According to r²SCAN, MnCoPt3 in Cmcm has a distance between the nearest manganese and platinum atoms of 2.66 Å and a distance between the nearest cobalt and platinum atoms of 2.67 Å.
According to r²SCAN+rVV10, Ni2GaTe3 in P-3m1, no. 164 has a Ni 3d partial density of states at the Fermi level per eV per Ni atom of 0.35, a Ga 4s partial density of states at the Fermi level per eV per Ga atom of 0.11, a Ga 4p partial density of states at the Fermi level per eV per Ga atom of 0.32, a Te 5s partial density of states at the Fermi level per eV per Te atom of 0.025 and a Te 5p partial density of states at the Fermi level per eV per Te atom of 0.25.
According to r²SCAN, euclase (BeAlSiO4(OH)) has an incompressibility of 158 GPa. Experimentally, it has a bulk modulus of 159 GPa (euclase, single crystal, isothermal, pressure derivative assumed 4, static compression).
According to r²SCAN+rVV10, SrN2Br2 in C2/m, no. 12 has an effective mass of holes at 2° to the a-axis of 4.5 mₑ, a hole effective mass along the b axis of 5.1 mₑ and an effective hole mass along a direction tilted 2° from the normal to the a–b plane of 34 mₑ.